| formula | space group | theory | root-mean-square displacement of Mn along one axis at 298 K [Å] | root-mean-square displacement of Si along one axis at 298 K [Å] | root-mean-square displacement of B along one axis at 298 K [Å] |
|---|---|---|---|---|---|
| BMn6Si2 | P-62m, #189 | DFT-r2SCAN | 0.065 | 0.070 | 0.082 |